Calculated properties

* monoclinic La4OsSi (C2/c): r2SCAN meta-GGA bulk elastic modulus 37 GPa
* trigonal Ag2CrO2 (P-3m1): r2SCAN meta-GGA bulk elastic modulus 141 GPa
* pyrochlore Lu2Ge2O7 (Fd-3m): r2SCAN+U bulk elastic modulus 226 GPa
* orthorhombic YNiIr2Si2 (Imma): r2SCAN meta-GGA bulk elastic modulus 200 GPa
* trigonal Y2HgO4 (P-3m1): r2SCAN meta-GGA bulk elastic modulus 121 GPa
* cubic AlTi7N8 (Fm-3m): r2SCAN meta-GGA bulk elastic modulus 293 GPa
* orthorhombic Ba2LaMn3O7 (Pmmm): r2SCAN meta-GGA bulk elastic modulus 122 GPa
* La3BiO7 (Cmcm): r2SCAN+rVV10 bulk elastic modulus 139 GPa
* monoclinic Pd3AgBi (P21/m): r2SCAN+rVV10 bulk elastic modulus 140 GPa
* rhombohedral CaGa10O16 (R3m): r2SCAN meta-GGA bulk elastic modulus 179 GPa
* cubic lanthanum scandium gallium garnet (Ia-3d): r2SCAN meta-GGA bulk elastic modulus 152 GPa
* AlV2O4 (Fd-3m): r2SCAN meta-GGA bulk elastic modulus 216 GPa
* tetragonal ZnAu2O4 (I41/amd): r2SCAN+U bulk elastic modulus 86 GPa
* triclinic Ni5(SO3)4Br2 (P-1): r2SCAN+U bulk elastic modulus 65 GPa
* orthorhombic Mg2GaSbN4 (Pmn21): r2SCAN+rVV10 bulk elastic modulus 146 GPa
* monoclinic BiTeSe (C2/m): r2SCAN+rVV10 bulk elastic modulus 30 GPa